First-principles data

CuNiRhTi in Pmmm, #47 was studied in OFR2, where its V/N equals 12 Å^3/atom.